Computed values

## Mo (Im-3m, cubic), interstitial H paired with Ru substituting for Mo, supercell of 108 sites, pair distance 2.85 Å, 2 shared host neighbours, H with 4 neighbouring Mo
RPBE on rescaled r2SCAN geometries results
remark: not checked against measurements
binding energy (positive if they attract): 0.009 eV